First-principles data

1. Ge(100)-(2×1) with one OH and one H on each dimer, all OH on the same side of the dimer row, after replacing 1.6 OH per nm² by F, reaction OH(surface) + HF(g) → F(surface) + H2O(g), 1.28 nm² supercell: HSE06//r²SCAN+rVV10 (remark: r2SCAN+rVV10 missed its lab check on metals) mean reaction energy (from zero up to this coverage) -0.29 eV, mean reaction energy (from 0.8 per nm² up to this coverage) -0.29 eV